crystal	space group	case	theory	remark	result	expt.
In2GaAsSb2 (010) surface	Imm2	slab thickness = 19.9 Å	r²SCAN	-	surface energy 0.48 J/m²	-
orthorhombic magnesium silicon nitride (100) surface	-	slab thickness = 13.2 Å	GGA-PBEsol	-	surface energy 2.02 J/m²	-
ordered Hf0.5Zr0.5Si2 (100) surface	Pmma	slab thickness = 5.5 Å	vdW-DF-C09	doubtful: it includes the strain energy of another functional's geometry	surface energy 2.04 J/m²	-
FeSe (iron selenide)	P4/nmm	-	rev-vdW-DF2	doubtful	energy of formation -0.28 eV per atom	formation enthalpy -69 kJ/mol (298 K)
CoNiCu (11-20) surface	P3m1	slab thickness = 4.9 Å	GGA-PBEsol	-	work function 4.52 eV	-
ordered Sn0.5Ge0.5Se	P21/m	2D form, thickness of 4 layers	rev-vdW-DF2	-	ionization potential 4.88 eV	-
corundum-type Ti2O3	R-3c	(0001) surface, 9.3 Å film	GGA-PBE	-	work function 3.21 eV	Ti2O3 (R-3c): work function 3.9 eV (single crystal, (10-12) face, UHV cleaved)
ordered Mg0.5Zn0.5O (11-20) surface	P3m1	slab thickness = 9.8 Å	GGA-PBE	-	calculated band gap 2.13 eV	Mg0.5Zn0.5O (alloy): band gap 4.5 eV (film, metastable solid solution)